DFT-r2SCAN gives YAuS2 (space group P2/m) a mean interatomic distance between gold and its 5 nearest neighbouring atoms of 2.713 Å.